First-principles data

Compound, Symmetry, Method, Ca 3d PDOS at E_F (states/eV/Ca atom), Ir 5d PDOS at E_F (states/eV/Ir atom), Ga 4s PDOS at E_F (states/eV/Ga atom), Ga 4p PDOS at E_F (states/eV/Ga atom)
CaMgIr2Ga2, P-3m1, r²SCAN, 0.23, 0.30, 0.055, 0.33